Calculated properties

[MACE-MPA-0 (machine-learned potential)] CaNb2O6 in C2/m, -0.5% biaxial strain in the (001) plane: ΔE vs. the undeformed cell = 0.445 meV per atom, average in-plane normal stress (+ tensile, − compressive) = -0.997 GPa
[PBEsol+DMFT] ZrCoNiSi2 in I-4m2, +2% uniaxial strain along [001]: computed band gap = 0.00 eV
[PET-OMAD-S (machine-learned potential)] ordered Sc0.375In0.375Al0.25N in P2/m, uniaxial [010] strain of -3%, laterally clamped: ΔE vs. the undeformed cell = 12.96 meV per atom, σ (uniaxial, tension positive) = -12.98 GPa
[HSE06] TaPd in P4/mmm: elastic stiffness coefficient c13 = 150.5 GPa, elastic stiffness coefficient c33 = 366.0 GPa, elastic stiffness coefficient c44 = 120.7 GPa, Poisson's ratio νH in the Hill approximation = 0.344, longitudinal acoustic velocity (polycrystalline average) = 4.676 km s⁻¹, speed of sound (shear waves, polycrystal) = 2.283 km s⁻¹
[DD-RSH-CAM] Li2CdSiSe4 in I-4: computed band gap = 4.06 eV
[HSE06+D3(BJ)] BiSb3S2Te4 in R3m: electron effective mass m* = 0.14 m₀
[HSE06] ordered Cd0.2Hg0.8S0.8Se0.2 in R3m: computed band gap = 0.55 eV
[HSE06+D3(BJ)] ReMo3Se8 in P-6m2: K0 = 63 GPa
[r²SCAN] Y7ScO4 in C2: V/N = 19.6 Å³/atom
[HSEsol] SbNbO4 in Cmc21, (001) biaxial strain, ε = +0.8%: computed band gap = 3.24 eV; vs lab value: unstrained SbNbO4 (Pna21): band gap = 3.1 eV (powder)
[HLE16] Au3TaSSe3 in R3m: electron effective mass m* = 1.81 m₀
[PBEsol] LiPbSeI in R3m: E_form = -0.92 eV/atom
[PET-OMAD-S (machine-learned potential)] scandium(III) sulfide in R-3c: elastic stiffness coefficient c44 = 46.86 GPa, Poisson's ratio νH in the Hill approximation = 0.308, longitudinal acoustic velocity (polycrystalline average) = 6.609 km s⁻¹, speed of sound (shear waves, polycrystal) = 3.482 km s⁻¹, Debye temperature (elastic) = 423.1 K
[r²SCAN] RbLiMg3O4 in Cm, lattice parameters set to RbLiCd3O4 values: lowest Γ-point phonon frequency excluding acoustic modes (imaginary reported as negative) = 62.78 cm⁻¹
[AFQMC] rock-salt MgSe in Fm-3m: V/N = 20.2 Å³/atom
[rSCAN] LiNbRhIn in F-43m: computed minimum vertical band gap = 1.114 eV